DFT results

isolated Ta adatom at a close-packed step edge of Pt(100); r2SCAN+rVV10 (remark: the adatom is metastable, as it's lower once it enters or rearranges the surface); distance to the nearest Pt atom (at the step's foot) 2.48 Å; Bader charge (at the step's foot) 1.66 e; magnitude of its Hirshfeld spin moment (at the step's foot) 0.00 μB